First-principles data

compound & space group & case & theory & remark & result \\
\hline
Ag$_{2}$InAlTe$_{4}$ & I-4, #82 & (101) surface, Ag termination above Te and, on the other side, Te termination above Al, Te and In & r2SCAN+rVV10 & - & avg. surface energy γ$_{s}$ 0.44 J m-2; mean surface stress (f$_{xx}$ + f$_{yy}$)/2 (tension positive) 0.2 N/m \\
AgScS2 & P-3m1 & interstitial Ag & DFT-HSE06 & - & (+/0) thermodynamic transition level above the valence band edge 1.92 eV; donor ionization energy (+/0) 0.01 eV \\
Zr(PO$_{4}$)F & C2/c, #15 & native O interstitial & r2SCAN with HSE06 band edges & - & number of unpaired electrons per defect of charge +1 1; number of unpaired electrons per defect of charge 0 0.00; number of unpaired electrons per defect of charge -1 1; number of unpaired electrons per defect of charge -2 0.00 \\
rhombohedral LaAlO$_{3}$ & - & aluminum–oxygen divacancy (V$_{\mathrm{Al}}$–V$_{\mathrm{O}}$) & DFT-r2SCAN & - & lowest total energy found for defects 4.14 Å apart minus that of the nearest pair in the -1 charge state 0.96 eV; lowest total energy found for defects 4.34 Å apart minus that of the nearest pair in the -1 charge state 0.97 eV; lowest total energy found for defects 4.35 Å apart minus that of the nearest pair in the -1 charge state 0.98 eV \\
SrLaAgSe$_{2}$S & Cmcm, #63 & La vacancy, defect formation energy minimized over growth conditions & r2SCAN+rVV10 with HSE06 band edges & further charges may be stable & E$_{f}$(q = -3, E$_{F}$ = E$_{VBM}$) 5.38 eV \\
Ca$_{2}$GeO$_{4}$ & Pnma, #62 & native Ca interstitial & r2SCAN with HSE06 band edges & further charges may be stable & (2+/0) thermodynamic transition level above the valence band edge 4.13 eV; (2+/0) thermodynamic transition level below the conduction band edge 1.33 eV \\
α-Mg$_{3}$Bi$_{2}$ & P-3m1, #164 & Bi vacancy & r2SCAN+rVV10 with HSE06 band edges & further charges may be stable & (+/0) thermodynamic transition level above the valence band edge 0.24 eV; donor ionization energy (+/0) 0.00 eV \\
RhF$_{3}$ & R-3c, #167 & Cu interstitial defect, defect formation energy minimized over growth conditions & r2SCAN with HSE06 band edges & further charges may be stable & E$_{f}$(q = +1, E$_{F}$ = E$_{VBM}$) 0.83 eV \\
Gd$_{7}$YO$_{12}$ & I2$_{1}$2$_{1}$2$_{1}$, #24 & neutral Gd vacancy, Wyckoff position 4b (0.25, 0.78, 0), in the Gd-rich limit & DFT-r2SCAN & - & formation energy before relaxation 15.07 eV; change in total magnetic moment 6 Bohr magnetons \\
cubic GaAs & - & B-Cu pair (B$_{\mathrm{Ga}}$–Cu$_{\mathrm{Ga}}$) & DFT-r2SCAN & - & E$_{bind}$ (B$_{\mathrm{Ga}}^{0}$ + Cu$_{\mathrm{Ga}}^{0}$ -> (B$_{\mathrm{Ga}}$–Cu$_{\mathrm{Ga}}$)$^{0}$, isolated defects minus complex) 0.05 eV; E$_{bind}$ (B$_{\mathrm{Ga}}^{0}$ + Cu$_{\mathrm{Ga}}^{-}$ -> (B$_{\mathrm{Ga}}$–Cu$_{\mathrm{Ga}}$)$^{-}$, isolated defects minus complex) 0.09 eV; E$_{bind}$ (B$_{\mathrm{Ga}}^{0}$ + Cu$_{\mathrm{Ga}}^{2-}$ -> (B$_{\mathrm{Ga}}$–Cu$_{\mathrm{Ga}}$)$^{2-}$, isolated defects minus complex) 0.04 eV \\
CaYRh$_{2}$Ga & Imm2, #44 & (101) surface, half a plane of Ga termination above Ca & DFT-r2SCAN & - & vacuum work function 2.96 eV \\
Zn2SnO4 & P4122 & O vacancy, site 8d at 0.01 0.26 0.76 & DFT-HSE06 & further charges may be stable & emission FWHM at room temperature for hole capture in charge state +1 0.65 eV \\
Y$_{6}$Co$_{2}$Ga & Immm, #71 & (101) surface, half a plane of Ga termination above YCo & DFT-r2SCAN & - & half the trace of the surface stress tensor (tensile positive) 0.5 N/m \\
ZnO & F-43m, #216 & native O interstitial, defect formation energy minimized over growth conditions & r2SCAN with HSE06 band edges & - & formation energy for E$_{F}$ in the middle of the band gap 3.25 eV \\
ZnBeSe$_{2}$ & I-42d, #122 & Be vacancy & r2SCAN with HSE06 band edges & further charges may be stable & (−/2−) thermodynamic transition level above the valence band edge 1.35 eV; (−/2−) thermodynamic transition level below the conduction band edge 2.26 eV \\
TmPtAl & Pnma, #62 & (100) surface, Tm termination above Al & DFT-r2SCAN & - & surface energy 1.55 J m-2 \\
Ag₂CeGe₂ & I4/mmm, tetragonal & (103) slab, Ag termination above Ge & DFT-r2SCAN & - & vacuum work function 3.87 eV \\
Zn3GaAlSe6 & R3 & (11-20) surface, ending in Zn2Se2 (out of Zn2Se3) over GaAlSe3, from the bulk band edges & DFT-r2SCAN & - & ionization potential (IP) 6.03 eV \\
La$_{4}$Zr$_{3}$O$_{12}$ & P1, #1 & La vacancy, 1a site at x = 0.1, y = 0.27, z = 0.57, growth conditions giving the lowest defect formation energy & r2SCAN with HSE06 band edges & further charges may be stable & E$_{f}$(q = +3, E$_{F}$ = E$_{VBM}$) 0.39 eV; E$_{f}$(q = +2, E$_{F}$ = E$_{VBM}$) 1.06 eV; E$_{f}$(q = +1, E$_{F}$ = E$_{VBM}$) 2.33 eV; E$_{f}$(q = 0, E$_{F}$ = E$_{VBM}$) 3.55 eV; E$_{f}$(q = -1, E$_{F}$ = E$_{VBM}$) 5.28 eV; E$_{f}$(q = -2, E$_{F}$ = E$_{VBM}$) 7.61 eV \\
LaPt$_{3}$Ga$_{4}$ & P4/mmm, #123 & (001) surface, half a plane of La termination above Pt & DFT-r2SCAN & - & surface energy 1.31 J m-2 \\
AlF3 & P4/nmm & interstitial Li & r2SCAN with HSE06 band edges & further charges may be stable & number of unpaired electrons per defect of charge +1 0.00; number of unpaired electrons per defect of charge 0 1 \\
Ba$_{2}$Bi$_{2}$O$_{7}$ & Imma, #74 & substitutional La on the Ba site, crystallographic site 4a located at 0, 0, 0 & DFT-HSE06 & further charges may be stable & (+/0) thermodynamic transition level above the valence band edge 1.42 eV; donor ionization energy (+/0) 0.01 eV \\
CdGa4P4S & R3m & (01-120) surface, ending in S over CdGa4P4, from the bulk band edges & DFT-HSE06 & - & ionization potential (IP) 5.87 eV \\
ilmenite-type CuVO$_{3}$ & R-3, #148 & - & DFT-r2SCAN & - & formation enthalpy -1.92 eV per atom \\